Simulation summary

Calculations on the interface between a-Y0.8Al0.2O1.5 and 4H-SiC with r2SCAN with hybrid band edges (remark: a learned potential made the glass) yield a hole barrier of 2.746 eV. Calculations on a largely disordered RuY/a-ZrO2 gate stack, with 7 O/nm² at the interface with r2SCAN with HSE06 band edges (remark: a learned potential made the glass; doubtful) yield a hole barrier of 4.405 eV. Calculations on a Tl3Ca/a-Al2O3 gate stack with r2SCAN with HSE06 band edges (remark: a learned potential made the glass; doubtful) yield a hole barrier of 4.945 eV. Calculations on amorphous Si0.9Er0.1O1.67N0.19 on GaN with r2SCAN with hybrid band edges (remark: a learned potential made the glass; 4f levels left out) yield a hole barrier of 0.939 eV. With r2SCAN with HSE06 band edges, we obtain for a NiPb/a-HfSiO4 gate stack (remark: a learned potential made the glass; doubtful) a hole barrier of 4.471 eV. Calculations on a largely disordered W3Y/a-HfO2 gate stack with r2SCAN with HSE06 band edges (remark: a learned potential made the glass; doubtful) yield a hole barrier of 4.333 eV. Calculations on a crystalline AuNi/a-ZrO2 gate stack, with 4.5 O/nm² at the interface with r2SCAN with HSE06 band edges (remark: a learned potential made the glass; doubtful) yield a hole barrier of 2.356 eV. With r2SCAN with HSE06 band edges, we obtain for crystalline Pd3Al on amorphous ZrO2 with 7 O/nm² between them (remark: a learned potential made the glass; doubtful) a hole barrier of 2.388 eV. With r2SCAN+rVV10 with HSE06 band edges, we obtain for ML BiOCl contacted by Pd(111) (remark: this method failed a lab check: a barrier's change between two contacts, against spectra) a hole barrier of 3.458 eV. Calculations on amorphous Si0.7Al0.3O1.13N0.48 on GaN with r2SCAN with hybrid band edges (remark: a learned potential made the glass) yield a hole barrier of 0.473 eV. Calculations on a largely disordered Ti3Ni/a-HfSiO4 gate stack, with 4.5 O/nm² at the interface with r2SCAN with HSE06 band edges (remark: a learned potential made the glass; doubtful) yield a hole barrier of 4.913 eV. With r2SCAN with HSE06 band edges, we obtain for a crystalline Hf3TaC4/a-Al2O3 gate stack, with 4.5 O/nm² at the interface (remark: a learned potential made the glass; doubtful) a hole barrier of 4.551 eV. Calculations on a crystalline Ti3HfN4/a-ZrO2 gate stack, with 7 O/nm² at the interface with r2SCAN with HSE06 band edges (remark: a learned potential made the glass; doubtful) yield a hole barrier of 2.955 eV. Calculations on CoIr on amorphous SiO2 with r2SCAN with HSE06 band edges (remark: a learned potential made the glass; doubtful) yield a hole barrier of 4.458 eV. With r2SCAN with HSE06 band edges, we obtain for a crystalline AgZr/a-HfO2 gate stack (remark: a learned potential made the glass; doubtful) a hole barrier of 4.374 eV. Calculations on an Ag3W/a-SiO2 gate stack with r2SCAN with HSE06 band edges (remark: a learned potential made the glass; doubtful) yield a hole barrier of 5.283 eV.